L12 Cu3Au (Pm-3m): calculated and measured properties

Band gap
- calculated, vdW-DF3-opt2: 0.00 eV
- calculated, LDA (VWN): 0.00 eV
- calculated, HSE: 0.00 eV
- calculated, GGA-PBEsol: 0.00 eV
- calculated, MS-B86bl: 0.00 eV
- calculated, BLYP: 0.00 eV
- calculated, PBEsol+SOC: 0.00 eV
- calculated, rev-vdW-DF2: 0.00 eV
- calculated, PBE+SOC: 0.00 eV
- calculated, LDA: 0.00 eV
- calculated, LDA+SOC: 0.00 eV
- calculated, HISS: 0.00 eV
- calculated, GGA-PBE: 0.00 eV
- calculated, r²SCAN: 0.00 eV
- measured: 0 eV (a metal, no gap)

C12
- calculated, optB86b-vdW: 133.8 GPa
- calculated, vdW-DF3-opt2: 132 GPa
- calculated, GGA-PBE: 122.5 GPa
- calculated, r²SCANh: 139 GPa
- calculated, revTPSS: 153 GPa
- calculated, rev-vdW-DF2: 130 GPa
- calculated, SevenNet-0 (machine-learned potential): 123.7 GPa
- calculated, r²SCAN: 140.7 GPa
- calculated, revPBE: 113 GPa
- calculated, LDA: 168 GPa
- calculated, PET-MAD-S 1.6 (machine-learned potential): 111.8 GPa
- calculated, SevenNet-l3i5 (machine-learned potential): 133.8 GPa
- calculated, GGA-PBEsol: 148 GPa
- calculated, HSE: 121 GPa
- measured: 138.3 GPa (fcc, single crystal, ordered)
- measured: 135 GPa (L1_2, single crystal, 298 K)

Electron-phonon coupling
- calculated, linear response in PBEsol: 0.14
- measured: 0.13 (ordered, 4.2 K, ordered (annealed) alloy, point-contact lambda derived from spectra, point-contact spectroscopy)